DFT results

1. bare W(110) slab, reaction [C8H20NSi]* + Hf(NMe2)4 → NMe2* + [C8H20NSi]Hf(NMe2)3* (Hf(NMe2)4 = tetrakis(dimethylamido)hafnium) at a full inhibitor layer of butyl(dimethylamino)dimethylsilane (bound by SiMe2(nBu)(NMe2) → SiC8H20N* + ½ H2; 2.0 per nm²), less one molecule per cell,, 1.48 nm² surface unit cell: r2SCAN+rVV10 (remark: an unconfirmed saddle) d_short(Hf-N) of the reacting pairs at the TS 2.42 Å, longer of the two Hf-N distances involved in the reaction at the transition state 2.87 Å, N–W distance between the reacting atoms in the transition state 2.36 Å